HSE06 hybrid DFT run on K4CrO5 (I4) finished: calculated Eg (direct) = 2.73 eV, calculated band gap including spin-orbit coupling = 2.71 eV